First-principles data

| crystal | case | functional | remark | mixing energy relative to isostructural Sc₂Sb₂Se₃Te₃ and Sc₂Sb₂S₃Te₃ sheets [meV/atom] |
|---|---|---|---|---|
| Sc4Sb4SeS5Te6 | sheet | GGA-PBE | doubtful: it includes the strain energy of another functional's geometry | -3.769 |